Computed values

GeSi$_{2}$ (P3m1, trigonal) by GFN1-xTB (tight binding) => directionally averaged hole effective mass (harmonic mean) 0.247 mₑ